DFT results

FeSi (space group Pm-3m), -1.5% uniaxial strain along [001], other dimensions held; PET-OMAD-S (machine-learned potential); total energy per atom referenced to zero strain: 2.815 meV atom⁻¹; σ_uniaxial (tensile > 0): -6.059 GPa
monoclinic Ag₄Au₂NiPt (space group Pm, no. 6), (001) plane strained biaxially by +3%; CHGNet 0.3.0 (machine-learned potential); total energy per atom referenced to zero strain: 10.64 meV atom⁻¹; average in-plane normal stress (+ tensile, − compressive): 2.946 GPa
tetragonal B₂Nb₃ (space group P4/mbm, no. 127), +3% uniaxial strain parallel to [110]; PET-MAD-S 1.6 (machine-learned potential); total energy per atom referenced to zero strain: 11.32 meV atom⁻¹; σ_uniaxial (tensile > 0): 9.371 GPa
orthorhombic MgPbSnTe₃ (space group Imm2, no. 44), (100) plane strained biaxially by +3%; GGA-PBEsol; total energy per atom referenced to zero strain: 13.79 meV atom⁻¹; average in-plane normal stress (+ tensile, − compressive): 2.331 GPa
rhombohedral S₃Se₂Zn₅ (space group R3m, no. 160), -0.75% uniaxial strain parallel to [0001]; MACE-MPA-0+D3(BJ) (machine-learned potential); total energy per atom referenced to zero strain: 0.412 meV atom⁻¹; σ_uniaxial (tensile > 0): -0.850 GPa
trigonal Cu₅Ni₄Sn₃ (space group P3m1, no. 156), under biaxial strain of +1% in the (112̄0) plane, other dimensions fixed; PET-OMat-S (machine-learned potential); total energy per atom referenced to zero strain: 2.482 meV atom⁻¹; average in-plane normal stress (+ tensile, − compressive): 2.840 GPa
delafossite LaCuO2 (space group R-3m), -3% biaxial strain in the (11-20) plane; GGA-PBEsol; total energy per atom referenced to zero strain: 20.02 meV atom⁻¹; average in-plane normal stress (+ tensile, − compressive): -6.150 GPa
Y2Se3 (space group P-3m1), +2.25% shear strain between [1-100] and [0001]; CHGNet 0.3.0 (machine-learned potential); total energy per atom referenced to zero strain: 0.834 meV atom⁻¹; σ_shear: 0.452 GPa
rhombohedral La₆O₁₂U (space group R3̄, no. 148), under biaxial strain of +1.5% in the (0001) plane, other dimensions fixed; GGA-PBEsol; total energy per atom referenced to zero strain: 6.789 meV atom⁻¹; average in-plane normal stress (+ tensile, − compressive): 4.284 GPa
monoclinic AlB₈InP₆Sb₄ (space group Pm, no. 6), +2% uniaxial strain parallel to [010]; GGA-PBEsol; total energy per atom referenced to zero strain: 3.656 meV atom⁻¹; σ_uniaxial (tensile > 0): 3.744 GPa
rhombohedral BrH₂La (space group R3̄m, no. 166), sheared by +2.25% between the [112̄0] and [0001] axes; PET-OMat-S+D3(BJ) (machine-learned potential); total energy per atom referenced to zero strain: 0.314 meV atom⁻¹; σ_shear: 0.236 GPa
hexagonal CaSb (space group P6₃/mmc, no. 194), (0001) plane strained biaxially by +4.5%; TPSSh (remark: doubtful); total energy per atom referenced to zero strain: 29.75 meV atom⁻¹
rhombohedral Ag₂GaY₄Zn (space group R3̄m, no. 166), sheared by +3.38% between the [11̄00] and [112̄0] axes; SevenNet-0 (machine-learned potential); total energy per atom referenced to zero strain: 1.338 meV atom⁻¹; σ_shear: 0.535 GPa
orthorhombic Cu₃O₅Sr₂ (space group Cmmm, no. 65), uniaxial ε_[100] = +1.6%, ε⊥ = 0; SevenNet-0 (machine-learned potential); total energy per atom referenced to zero strain: 2.476 meV atom⁻¹; σ_uniaxial (tensile > 0): 3.576 GPa
tetragonal tantalum monoarsenide (space group I4₁md, no. 109), -2% uniaxial strain parallel to [100]; GGA-PBEsol; total energy per atom referenced to zero strain: 3.857 meV atom⁻¹; σ_uniaxial (tensile > 0): -3.901 GPa
Sc3InAl2N6 (space group Amm2), +2.4% uniaxial strain along [010]; r²SCAN; total energy per atom referenced to zero strain: 4.832 meV atom⁻¹; σ_uniaxial (tensile > 0): 5.994 GPa
orthorhombic CoFe₃Ni₄Pt₄ (space group Pmm2, no. 25), sheared by +5.4% between the [001] and [100] axes; PET-OMat-S (machine-learned potential); total energy per atom referenced to zero strain: 14.61 meV atom⁻¹; σ_shear: 6.777 GPa
rhombohedral Ba₆MoO₁₂W (space group R3̄, no. 148), (101̄0) plane strained biaxially by +2%; PET-MAD-S 1.6 (machine-learned potential); total energy per atom referenced to zero strain: 5.743 meV atom⁻¹; average in-plane normal stress (+ tensile, − compressive): 2.493 GPa
tetragonal Co₈Fe (space group I4/mmm, no. 139), uniaxial ε_[100] = +2%, ε⊥ = 0; GGA-PBEsol (remark: doubtful); total energy per atom referenced to zero strain: 4.816 meV atom⁻¹
TiTaPt2AlCu3 (space group Pmm2), -3% biaxial strain in the (001) plane, other dimensions held; r²SCAN (remark: doubtful); total energy per atom referenced to zero strain: 35.36 meV atom⁻¹
cubic Fe₄IrTi (space group F4̄3m, no. 216), -1.2% uniaxial strain parallel to [001]; MACE-MPA-0 (machine-learned potential); total energy per atom referenced to zero strain: 1.180 meV atom⁻¹; σ_uniaxial (tensile > 0): -2.465 GPa
tetragonal Lu₃Ni₂Pd (space group P4/mmm, no. 123), under biaxial strain of +2% in the (100) plane, other dimensions fixed; MACE-MPA-0 (machine-learned potential); total energy per atom referenced to zero strain: 9.996 meV atom⁻¹; average in-plane normal stress (+ tensile, − compressive): 4.086 GPa
Ga3Al4N3As4 (space group Imm2), +4.5% shear strain between [010] and [001]; MACE-MPA-0 (machine-learned potential) (remark: doubtful: it relaxed to a cell whose proportions differ from the given one's by over 8%); total energy per atom referenced to zero strain: 4.579 meV atom⁻¹; σ_shear: 1.891 GPa
VHfCN (space group R3m), -0.75% uniaxial strain along [1-100]; PET-MAD-S 1.6 (machine-learned potential); total energy per atom referenced to zero strain: 0.697 meV atom⁻¹; σ_uniaxial (tensile > 0): -2.864 GPa
In8As7Sb (space group R3), +1.5% uniaxial strain along [11-20]; SevenNet-0 (machine-learned potential); total energy per atom referenced to zero strain: 0.721 meV atom⁻¹; σ_uniaxial (tensile > 0): 0.552 GPa
rhombohedral Ag₄Co₃IrTe₈ (space group R3̄m, no. 166), (0001) plane strained biaxially by -2%; HSE; total energy per atom referenced to zero strain: 8.598 meV atom⁻¹; average in-plane normal stress (+ tensile, − compressive): -2.659 GPa
triclinic Pd₁₀S₇Se (space group P1, no. 1), +2% uniaxial strain parallel to [010]; PET-OMat-S (machine-learned potential); total energy per atom referenced to zero strain: 1.458 meV atom⁻¹; σ_uniaxial (tensile > 0): 1.431 GPa
monoclinic Au₂F₅Pd (space group C2/m, no. 12), +2% uniaxial strain parallel to [100]; r2SCAN+D3(BJ); total energy per atom referenced to zero strain: 2.205 meV atom⁻¹; σ_uniaxial (tensile > 0): 2.471 GPa
tetragonal Al₅CuTi₄ (space group P4/mmm, no. 123), sheared by +1.5% between the [001] and [110] axes; PET-OMat-S (machine-learned potential); total energy per atom referenced to zero strain: 1.192 meV atom⁻¹; σ_shear: 1.637 GPa
L12 Cu₃Pd (space group Pm3̄m, no. 221), -2% uniaxial strain parallel to [111]; MEAM (force field); total energy per atom referenced to zero strain: 3.123 meV atom⁻¹; σ_uniaxial (tensile > 0): -4.113 GPa
stannite copper cadmium tin selenide, -3% uniaxial strain parallel to [100]; LDA; total energy per atom referenced to zero strain: 2.351 meV atom⁻¹; σ_uniaxial (tensile > 0): -1.052 GPa
RhPt8 (space group I4/mmm), +1.5% uniaxial strain along [001], other dimensions held; GFN1-xTB (tight binding); total energy per atom referenced to zero strain: 3.152 meV atom⁻¹; σ_uniaxial (tensile > 0): 2.845 GPa